Calculated properties

PET-MAD-S 1.6 (machine-learned potential) gives the Ir(0001) surface (P6_3/mmc) (6.6 Å thin film) an E_surf of 2.61 J/m2.